When a sheet of β-PbO (space group Pbcm) (1 layer) is calculated with PBE+D3(BJ), the ionization potential is 4.73 eV.
We ran GGA-PBEsol on the (11-20) surface of GaAlO3 (space group R3m) (9.2 Å film) and found that its ionization potential is 6.81 eV.
We ran PBE+D3(BJ) on a nanosheet of trigonal platinum disulphide (space group P-3m1, trigonal) (3 layers) and found that its ionization potential is 5.40 eV.
When a nanosheet of ordered W0.5Mo0.5S2 is calculated with GGA-PBE, the ionization potential is 5.85 eV.
We ran r²SCAN on a nanosheet of rhombohedral Zn2PBr (space group R3m, rhombohedral) (2 layers) and found that its ionization potential is 4.25 eV.
When a nanosheet of trigonal ordered HfS0.5Se1.5 (space group P-3m1, trigonal) (2 layers) is calculated with PBE+D3(BJ), the ionization potential is 5.59 eV.
When the tetragonal GaAl2PAs2(100) surface (space group I-4m2, tetragonal) (6.0 Å film) is calculated with HSE06@PBE, the ionization potential is 5.71 eV.
When a nanosheet of 2H-stannic sulfide (space group P-3m1, trigonal) (1 layer) is calculated with PBE+D3(BJ), the ionization potential is 6.76 eV. Experimentally, SnS2 (P-3m1) has an ionisation energy of 6.54 eV.